First-principles data

We ran r²SCAN+rVV10 on the etch step CH3F(g) → CH3 (on 1 O) + F (on 2 Zr) (CH3F breaking its C-F bond) on monoclinic ZrO2 (001) surface without adsorbates (lateral cell size: 1.07 nm²) (remark: the surface is metastable, as it has a lower form; charges from the smooth valence density) and found that its QTAIM charge of the reacting Zr atom in the transition state is 2.66 e, its QTAIM charge of the reacting O atom in the transition state is -1.22 e, its QTAIM charge of the reacting C atom in the transition state is 0.00 e and its QTAIM charge of the reacting F atom in the transition state is -0.72 e.